Simulation summary

r2SCAN gives zeta-Cu10Sn3 (P63/m) a formation energy from the elements of 0.03 eV atom⁻¹. r2SCAN+rVV10 predicts that L-SbOF (Pnma) has a formation energy from the elements of -1.94 eV atom⁻¹. r2SCAN predicts that a random alloy of In0.117Al0.883N (P63mc) has a formation energy from the elements of -1.42 eV atom⁻¹. r2SCAN predicts that a random alloy of Cu2ZnGe0.75Sn0.25S4 (I-42m) has a formation energy from the elements of -0.56 eV atom⁻¹. r2SCAN+U gives CoAl4B2O10 (P21/c) a formation energy from the elements of -2.95 eV atom⁻¹. r2SCAN predicts that Hf5Al3N (P63/mcm) has a formation energy from the elements of -0.74 eV atom⁻¹. r2SCAN gives a random alloy of Mn0.25Ta0.75CoGe (Pnma) a formation energy from the elements of -0.29 eV atom⁻¹. r2SCAN+rVV10 predicts that Ca2Br3Cl (P-3m1) has a formation energy from the elements of -2.41 eV atom⁻¹. r2SCAN+U predicts that a configurationally random alloy of Ge0.375Ni0.625O (Fm-3m) (remark: The cell didn't keep the structure that is given, since its atoms moved up to 1.1 Å from their sites and it was strained by 5%, so its values are those of a distorted form) has a formation energy from the elements of -1.04 eV atom⁻¹. r2SCAN predicts that a configurationally random alloy of V2.25Nb0.75B2 (P4/mbm) has a formation energy from the elements of -0.71 eV atom⁻¹. r2SCAN+rVV10 gives a random alloy of As1.75Ni0.25Se3 (P21/c) a formation energy from the elements of -0.09 eV atom⁻¹. r2SCAN+rVV10 predicts that MgCdTe2 (Pmn21) has a formation energy from the elements of -0.77 eV atom⁻¹. r2SCAN predicts that BaSr3Ti4O12 (I4mm) has a formation energy from the elements of -3.44 eV atom⁻¹. r2SCAN gives CaSnTeO6 (P-31c) a formation energy from the elements of -1.95 eV atom⁻¹. r2SCAN gives a configurationally random alloy of Cu2MgSiSe0.417S3.583 (Pmn21) a formation energy from the elements of -0.82 eV atom⁻¹. r2SCAN+U predicts that a configurationally random alloy of MgCr0.5Ti1.5O4 (P1) has a formation energy from the elements of -3.00 eV atom⁻¹.